Formula & System & Theory & Shortest adsorbate–surface O–W distance [Å] \\
\hline
OH adsorbed on bare W(110) & coverage 0.88 per nm², intact & vdW-DF2 & 2.18 \\